DFT results

At the r2SCAN level, an O vacancy holding one H in amorphous In-W oxide (In:W = 14:1) (charge -1, with H bonded to In at 1.69 Å, and 2.49 Å from the nearest O) (remark: a learned potential made the glass; this method's wavenumbers just missed their lab check) shows a highest harmonic vibrational frequency of H of 1869 1/cm and a Bader charge of H of -0.35 e.